Computed values

Q: What does DFT (r2SCAN) give for SrAg2O4 (space group I41/a)?
A: The silver phonon band centre is 202 cm^-1, the strontium phonon band centre is 136 cm^-1 and the oxygen phonon band centre is 422 cm^-1.

Q: What does r²SCAN+rVV10 give for cubic Na<sub>3</sub>Bi?
A: The mean vibrational frequency is 112 cm^-1, the first-moment Debye temperature is 215 K, the largest phonon band gap is 16 cm^-1, the zero-point energy is 20.8 meV per atom and the c<sub>V</sub>(298 K) is 0.348 J/g·K.

Task: estimate the DFT (r2SCAN) result for Ca<sub>2</sub>AgCuF<sub>8</sub> (space group P-1, No. 2).
Answer: silver phonon band centre 149 cm^-1, calcium phonon band centre 219 cm^-1, copper phonon band centre 208 cm^-1 and fluorine phonon band centre 279 cm^-1

Q: What does DFT (r2SCAN) give for LiNd2IrO6 (space group P21/c)?
A: The lithium phonon band centre is 342 cm^-1, the neodymium phonon band centre is 130 cm^-1, the iridium phonon band centre is 195 cm^-1 and the oxygen phonon band centre is 417 cm^-1.

Task: estimate the DFT (r2SCAN) result for Mg<sub>2</sub>PdF<sub>8</sub> (space group C2/m, No. 12).
Answer: magnesium phonon band centre 319 cm^-1, palladium phonon band centre 282 cm^-1 and fluorine phonon band centre 329 cm^-1

Task: estimate the DFT (r2SCAN) result for BaS<sub>4</sub>O<sub>13</sub> (space group C2/c, No. 15).
Answer: barium phonon band centre 90 cm^-1, sulfur phonon band centre 651 cm^-1 and oxygen phonon band centre 508 cm^-1

Task: estimate the r²SCAN+rVV10 result for Co(C2H8N2)(C2O4) (space group P-1).
Answer: nitrogen phonon band centre 641 cm^-1, hydrogen phonon band centre 1756 cm^-1, cobalt phonon band centre 204 cm^-1, carbon phonon band centre 893 cm^-1 and oxygen phonon band centre 504 cm^-1

Q: What does r²SCAN+U give for InWO<sub>2</sub> (space group C2/m, No. 12)?
A: The indium phonon band centre is 94 cm^-1, the tungsten phonon band centre is 148 cm^-1 and the oxygen phonon band centre is 413 cm^-1.

Q: What does DFT (r2SCAN) give for Mg<sub>2</sub>BN<sub>2</sub>Cl (space group Pbca, No. 61)?
A: The magnesium phonon band centre is 274 cm^-1, the boron phonon band centre is 791 cm^-1, the nitrogen phonon band centre is 595 cm^-1 and the chlorine phonon band centre is 155 cm^-1.

Q: What does r²SCAN+rVV10 give for rocksalt SrS?
A: The strontium phonon band centre is 123 cm^-1 and the sulfur phonon band centre is 204 cm^-1.

Task: estimate the r²SCAN+rVV10 result for CdGaSbTe (space group R3m, No. 160).
Answer: cadmium phonon band centre 100 cm^-1, gallium phonon band centre 157 cm^-1, antimony phonon band centre 123 cm^-1 and tellurium phonon band centre 112 cm^-1

Task: estimate the DFT (r2SCAN) result for BaSrGe (space group Pnma, No. 62).
Answer: barium phonon band centre 64 cm^-1, strontium phonon band centre 102 cm^-1 and germanium phonon band centre 106 cm^-1